Task: estimate the SevenNet-l3i5 (machine-learned potential) result for Rh7V (space group #187) (at the lattice parameters of VCo7).
Answer: elastic constant C44 92.51 GPa, Poisson's ratio (Hill average) 0.246, longitudinal speed of sound in a polycrystal 5.062 km/s, transverse speed of sound in a polycrystal 2.940 km/s and elastic Debye temperature 439.1 K

Task: estimate the hybrid DFT (HSE06) result for α-MoNiO4 (under biaxial strain of +2.4% in the (001) plane).
Answer: calculated band gap 4.2 eV
Measurements on unstrained MoNiO4 (C2/m) find a band gap of 2.2 eV.

Task: estimate the evGW@r2SCAN result for GaIn2BNP3 (space group #1) (under biaxial strain of +1% in the (010) plane).
Answer: calculated band gap 0.7 eV

Task: estimate the DFT (r2SCAN) result for tetragonal Lu2Ge2O7 (remark: doubtful).
Answer: hole mass (harmonic mean over directions) 2.469 m_e

Task: estimate the DFT (r2SCAN) result for RhRu (space group #51).
Answer: density 12.41 g/cm³, mean distance to the nearest neighbour 2.640 Å, lattice constant a 4.296 Å, lattice constant b 2.702 Å, lattice constant c 4.702 Å and mean distance from the Rh site to its 12 nearest neighbours 2.684 Å

Q: What does M06-SX give for VTlF8 (space group #38) (+2% axial strain along [001] at fixed cross-section)?
A: The calculated smallest direct gap is 4.716 eV.

Task: estimate the vdW-DF3-opt1 result for PtWTiSi3 (space group #38) (remark: doubtful: it includes the strain energy of another functional's geometry).
Answer: energy of formation -0.3 eV/atom

Q: What does OFR2 give for Hf3SSe2Te3 (space group #156) (under biaxial strain of +0.8% in the (0001) plane)?
A: The density of states within about 0.2 eV of the Fermi level is 0.181 states/eV per atom.

Task: estimate the DFT-PBEsol result for V2SrO5 (space group #59) (remark: doubtful).
Answer: mean electron mass 1.75 m_e

Task: estimate the DFT-PBEsol result for NiCoFe2 (space group #123).
Answer: net moment 1.9 μB/atom

Q: What does M06-HF give for ordered AgIn0.25Ga0.25Al0.5S2 (space group #38)?
A: The calculated band gap is 7.3 eV.

Q: What does DFT (r2SCAN) give for LuAgMo2O8 (space group P-3m1) (at 5 GPa)?
A: The volume is 15 Å³/atom.